| Compound | System | Method | Remark | Transition level above valence band of In0.5Ga0.5As (+1/0) [eV] | Transition level above valence band of In0.5Ga0.5As (0/-1) [eV] |
|---|---|---|---|---|---|
| a Ga vacancy with added 2 H near the interface of Al2O3 on As-terminated In0.5Ga0.5As(001) | 5.4 Å into the In0.5Ga0.5As from interface 1, the upper As-terminated (001) face of In0.5Ga0.5As against Al2O3 | HISS | one site in one model; a metastable level in HSE06; the same calculation in HSE06 missed its lab check | 0.12 | 0.17 |